DFT results

InGaZnO4 (P2/m), Al on Ga's site next to Li on Zn's site, Ga and Zn ordered in rows, charge -1, atom: Li with 5 O at 1.95 to 2.47 Å, part of the defect
functional: r²SCAN ΔSCF
remark: such values missed their lab check, which had only other elements
Li 1s binding energy minus that of lithium substituting for zinc in charge state -1: 0.02 eV
Li 1s initial-state CLS vs. Li_Zn (q = -1): 0.02 eV
final-state screening term in ΔEB(Li 1s) relative to Li_Zn(q = -1): 0.00 eV